compound, space group, case, method, remark, result
A-type La2O3, -, "Ti-on-La substitution, net spin 1 μB at charge 0 and 0 μB at charge -1, in a metastable form at charge 0", HSE06 + one-dimensional multiphonon theory, "the spin is unsure; a lower electronic state was found; one vibration describes it poorly; such values missed their lab check badly, and real capture can be far faster", "σn (direct multiphonon, 300 K, q = 0) 9.5e-18 cm²; σn (direct multiphonon, 150 K, q = 0) 2e-19 cm²; σn (direct multiphonon, 450 K, q = 0) 3.9e-17 cm²; nonradiative electron capture coefficient at 300 K, direct multiphonon emission, for a center initially in charge state 0 1.1e-10 cm³/s; activation energy of the electron capture cross-section near 300 K, charge state 0 0.11 eV"
sinoite (Si2N2O), -, "Fe-on-Si substitution, net spin 3 μB at charge +1 and 4 μB at charge 0", HISS + one-dimensional multiphonon theory with HSE06 coupling, "the spin is unsure; near or past the s-wave limit, so it only shows fast capture; such values missed their lab check badly, and real capture can be far faster", "direct multiphonon hole capture cross-section at 300 K, charge state 0 2.4e-14 cm²"
Si, -, "Al–Te defect pair (Al_Si–Te_Si), net spin 0 μB at charge +1 and 1 μB at charge 0", DD-r2SCAN + one-dimensional multiphonon theory with HSE06 coupling, "depends on the cell's size; from an extrapolated curve; other routes probably dominate; such values missed their lab check badly, and real capture can be far faster", "σn (direct multiphonon, 300 K, q = +1) 4e-14 cm²"
beta-Si3N4, P63/m, "P–P defect pair (P_Si–P_Si), net spin 1 μB at charge +1 and 0 μB at charge 0, in a metastable form at charge 0", HISS + one-dimensional multiphonon theory with HSE06 coupling, "one charge is never the lowest (negative U); other routes probably dominate; depends on where the coupling is taken; such values missed their lab check badly, and real capture can be far faster", "σn (direct multiphonon, 300 K, q = +1) 4.3e-17 cm²"
rutile TiO2, P42/mnm, "Re-on-Ti substitution, net spin 0 μB at charge +3 and 1 μB at charge +2", HISS + one-dimensional multiphonon theory with HSE06 coupling, "depends on the cell's size; from an extrapolated curve; other routes probably dominate; such values missed their lab check badly, and real capture can be far faster", "σn (direct multiphonon, 300 K, q = +3) 5e-18 cm²"
rhombohedral LaAlO3, R-3c, "N-on-O substitution, net spin 0 μB at charge +3 and 1 μB at charge +2, in a metastable form at charge +2", DD-r2SCAN + one-dimensional multiphonon theory with HSE06 coupling, "it has rearranged away from the named sites; one charge is never the lowest (negative U); from an extrapolated curve; near or past the s-wave limit, so it only shows fast capture; such values missed their lab check badly, and real capture can be far faster", "σn (direct multiphonon, 300 K, q = +3) 5.2e-13 cm²"
monoclinic HfO2, P21/c, "interstitial H next to interstitial O, net spin 1 μB at charge -2 and 0 μB at charge -3, in a metastable form at charge -2", HSE06 + one-dimensional multiphonon theory, "one charge is never the lowest (negative U); the pair isn't bound at some charges; the host also self-traps holes; from an extrapolated curve; other routes probably dominate; such values missed their lab check badly, and real capture can be far faster", "direct multiphonon hole capture cross-section at 300 K, charge state -3 3.7e-18 cm²; direct multiphonon hole capture cross-section at 150 K, charge state -3 2.1e-18 cm²; direct multiphonon hole capture cross-section at 450 K, charge state -3 1.1e-17 cm²; hole trapping coefficient at 300 K via direct multiphonon emission, trap charge state -3 prior to capture 2.5e-11 cm³/s; thermal activation energy of σp near 300 K, hole capture by the defect in charge state -3 0.05 eV"
4H-SiC, -, "C–O defect pair (C_i–O_i), net spin 0 μB at charge 0 and 1 μB at charge -1, in a metastable form at charge 0", HSE06 + one-dimensional multiphonon theory, "such values missed their lab check badly, and real capture can be far faster", "σn (direct multiphonon, 300 K, q = 0) 1.5e-17 cm²; σn (direct multiphonon, 150 K, q = 0) 1.6e-17 cm²; σn (direct multiphonon, 450 K, q = 0) 1.9e-17 cm²; nonradiative electron capture coefficient at 300 K, direct multiphonon emission, for a center initially in charge state 0 2.9e-10 cm³/s; activation energy of the electron capture cross-section near 300 K, charge state 0 0.01 eV"
cubic Y2O3, Ia-3, "vacancy of Y, on the Y site with 6 O neighbours at a mean 2.28 Å, net spin 1 μB at charge 0 and 0 μB at charge -1", DD-r2SCAN + one-dimensional multiphonon theory with HSE06 coupling, "one charge is never the lowest (negative U); the host also self-traps holes; from an extrapolated curve; such values missed their lab check badly, and real capture can be far faster", "direct multiphonon hole capture cross-section at 300 K, charge state -1 2.7e-16 cm²"
monoclinic InGaZnO4, P2/m, "N–H defect pair (N_O–H_i), with its cations ordered, on the O site with 2 Ga + 2 Zn neighbours at a mean 2.03 Å, net spin 1 μB at charge +1 and 0 μB at charge 0, in a metastable form at charge 0", r2SCAN + one-dimensional multiphonon theory with HSE06 coupling, "one charge is never the lowest (negative U); the pair isn't bound at some charges; from an extrapolated curve; near or past the s-wave limit, so it only shows fast capture; depends on where the coupling is taken; such values missed their lab check badly, and real capture can be far faster", "direct multiphonon hole capture cross-section at 300 K, charge state 0 2.9e-14 cm²"
rutile SnO2, -, "Hg-on-Sn substitution, net spin 2 μB at charge 0 and 1 μB at charge -1", DD-r2SCAN + one-dimensional multiphonon theory with HSE06 coupling, "other routes probably dominate; such values missed their lab check badly, and real capture can be far faster", "direct multiphonon hole capture cross-section at 300 K, charge state -1 3.7e-22 cm²"
GaAs, -, "Te–vacancy defect pair (Te_As–V_As), net spin 0 μB at charge +2 and 1 μB at charge +1", r2SCAN + one-dimensional multiphonon theory with HSE06 coupling, "one charge is never the lowest (negative U); one vibration describes it poorly; such values missed their lab check badly, and real capture can be far faster", "direct multiphonon hole capture cross-section at 300 K, charge state +1 3.3e-15 cm²"
alpha-Al2O3, R-3c, "Ga on Al's site next to interstitial H, net spin 1 μB at charge -2 and 0 μB at charge -3, in a metastable form at charge -3", r2SCAN + one-dimensional multiphonon theory with HSE06 coupling, "the pair isn't bound at some charges; one charge would lose its carrier to a band; depends on where the coupling is taken; such values missed their lab check badly, and real capture can be far faster", "σn (direct multiphonon, 300 K, q = -2) 2.6e-24 cm²"
rutile GeO2, P42/mnm, "Fe on Ge's site, net spin 2 μB at charge 0 and 3 μB at charge -1, in a metastable form at charge -1", r2SCAN + one-dimensional multiphonon theory with HSE06 coupling, "a lower electronic state was found; depends on where the coupling is taken; such values missed their lab check badly, and real capture can be far faster", "σn (direct multiphonon, 300 K, q = 0) 1.9e-18 cm²"
AlN, -, "P-on-Al substitution, net spin 1 μB at charge +1 and 0 μB at charge 0, in a metastable form at charge 0", HISS + one-dimensional multiphonon theory with HSE06 coupling, "one charge is never the lowest (negative U); one vibration describes it poorly; from an extrapolated curve; depends on where the coupling is taken; such values missed their lab check badly, and real capture can be far faster", "direct multiphonon hole capture cross-section at 300 K, charge state 0 4.5e-24 cm²"
monoclinic ZrO2, P21/c, "Ti-on-Zr substitution, net spin 2 μB at charge +2 and 1 μB at charge +1", HISS + one-dimensional multiphonon theory with HSE06 coupling, "the same atoms are lower as another defect; the host also self-traps holes; from an extrapolated curve; such values missed their lab check badly, and real capture can be far faster", "direct multiphonon hole capture cross-section at 300 K, charge state +1 6.8e-18 cm²"